Calculated properties

We ran DFT-PBEsol on Ga substituting for Co (site 1 of 2) in Sc4FeCo3 [I4/mmm] (1 in 12) and found that its substitution energy E_sub is -0.3 eV.